Simulation summary

Task: estimate the optB88-vdW result for Nb2WCN2 [Amm2] (+4.5% shear strain between [010] and [001]).
Answer: electronic DOS in a window of about ±0.2 eV centered on the Fermi energy 0.171 states/eV per atom, total energy per atom referenced to zero strain 13.15 meV atom⁻¹ and shear stress τ 8.763 GPa

Q: What does OFR2 give for WRh$_{5}$Al$_{4}$ [P4/mmm]?
A: The electronic DOS in a window of about ±0.2 eV centered on the Fermi energy is 0.287 states/eV per atom.

Q: What does HSE06 give for ZrTa$_{3}$Nb$_{4}$ [P4/mmm]?
A: The electronic DOS in a window of about ±0.2 eV centered on the Fermi energy is 1.282 states/eV per atom.

Task: estimate the r2SCAN-L result for TiCuGe [P$\bar{6}$2m] (with the lattice vectors of TiPdGe).
Answer: electronic DOS in a window of about ±0.2 eV centered on the Fermi energy 1.068 states/eV per atom

Q: What does LDA give for Ba$_{2}$NiHg [R3m]?
A: The electronic DOS in a window of about ±0.2 eV centered on the Fermi energy is 0.842 states/eV per atom and the ⟨v$_{F}$⟩ is 3.162 10⁵ m/s.

Q: What does HSE06 give for V$_{2}$WMo [Fm$\bar{3}$m] (at p = 3 GPa)?
A: The electronic DOS in a window of about ±0.2 eV centered on the Fermi energy is 0.623 states/eV per atom and the ⟨v$_{F}$⟩ is 7.148 10⁵ m/s.

Q: What does PBEsol give for Zr$_{2}$AgGa [P4/mmm]?
A: The electronic DOS in a window of about ±0.2 eV centered on the Fermi energy is 0.824 states/eV per atom, the ⟨v$_{F}$⟩ is 3.859 10⁵ m/s, the shear modulus (VRH average) is 44.59 GPa, the Hill Young's modulus E$_{H}$ is 118.9 GPa, the second-order elastic constant C$_{11}$ is 145.9 GPa and the second-order elastic constant C$_{12}$ is 99.70 GPa.

Q: What does PBEsol give for PtPdCd [C2/m]?
A: The electronic DOS in a window of about ±0.2 eV centered on the Fermi energy is 0.561 states/eV per atom, the shear modulus (VRH average) is 53.48 GPa, the Hill Young's modulus E$_{H}$ is 145.9 GPa, the ν$_{VRH}$ is 0.364, the longitudinal wave velocity of the polycrystalline aggregate is 4.167 km s⁻¹ and the transverse sound velocity v$_{t}$ of the polycrystalline aggregate is 1.928 km s⁻¹.